Simulation summary

Compound & Case & Theory & Remark & Result \\
\hline
gaseous ScF3 & name: scandium trifluoride & binary-encounter-Bethe (BEB) theory on G0W0 levels//ωB97X-D3(BJ) & not checked against measurements & 15 eV total electron ionisation (EI) cross-section 0.0559 Å²; 20 eV total electron ionisation (EI) cross-section 1.30 Å²; 30 eV total electron ionisation (EI) cross-section 3.29 Å²; 50 eV total electron ionisation (EI) cross-section 5.41 Å²; 70 eV total electron ionisation (EI) cross-section 6.39 Å²; 100 eV total electron ionisation (EI) cross-section 6.86 Å² \\
gaseous RuO4 & name: ruthenium tetroxide & binary-encounter-Bethe (BEB) theory on G0W0 levels//ωB97X-D3(BJ) & not checked against measurements & 15 eV total electron ionisation (EI) cross-section 0.578 Å²; 20 eV total electron ionisation (EI) cross-section 2.33 Å²; 30 eV total electron ionisation (EI) cross-section 5.35 Å²; 50 eV total electron ionisation (EI) cross-section 8.49 Å²; 70 eV total electron ionisation (EI) cross-section 9.62 Å²; 100 eV total electron ionisation (EI) cross-section 10.0 Å² \\
gaseous Al(CF3)Cl2 & name: dichloro(trifluoromethyl)aluminium & binary-encounter-Bethe (BEB) theory on G0W0 levels//ωB97X-D3(BJ) & not checked against measurements & 15 eV total electron ionisation (EI) cross-section 0.844 Å²; 20 eV total electron ionisation (EI) cross-section 3.54 Å²; 30 eV total electron ionisation (EI) cross-section 8.01 Å²; 50 eV total electron ionisation (EI) cross-section 12.1 Å²; 70 eV total electron ionisation (EI) cross-section 13.3 Å²; 100 eV total electron ionisation (EI) cross-section 13.4 Å² \\
gaseous Mo(CF3)F5 & name: pentafluoro(trifluoromethyl)molybdenum & binary-encounter-Bethe (BEB) theory on G0W0 levels//ωB97X-D3(BJ) & not checked against measurements & 15 eV total electron ionisation (EI) cross-section 0.126 Å²; 20 eV total electron ionisation (EI) cross-section 1.73 Å²; 30 eV total electron ionisation (EI) cross-section 6.14 Å²; 50 eV total electron ionisation (EI) cross-section 11.1 Å²; 70 eV total electron ionisation (EI) cross-section 13.4 Å²; 100 eV total electron ionisation (EI) cross-section 14.6 Å² \\
gaseous CHF2CF2CHF2 & name: 1,1,2,2,3,3-hexafluoropropane & binary-encounter-Bethe (BEB) theory on G0W0 levels//ωB97X-D3(BJ) & not checked against measurements & 15 eV total electron ionisation (EI) cross-section 0.0956 Å²; 20 eV total electron ionisation (EI) cross-section 1.30 Å²; 30 eV total electron ionisation (EI) cross-section 4.93 Å²; 50 eV total electron ionisation (EI) cross-section 9.21 Å²; 70 eV total electron ionisation (EI) cross-section 11.1 Å²; 100 eV total electron ionisation (EI) cross-section 12.0 Å² \\
gaseous PdF4 & name: palladium tetrafluoride & binary-encounter-Bethe (BEB) theory on Hartree-Fock orbitals with an ωB97M-V threshold & not checked against measurements; its ionization threshold is unsure & 15 eV total electron ionisation (EI) cross-section 0.0227 Å² \\